Within DFT (r2SCAN), rhodium at the ruthenium position (site 1 of 2) in RuCu3O6 (space group R-3, #148) (1 of 4 replaced) (remark: doubtful: the average over energy may be far from the value at the Fermi level itself, and can even change the other way) is found to have an average DOS within approximately ±0.4 eV of the Fermi level of 0.396 states/eV per atom.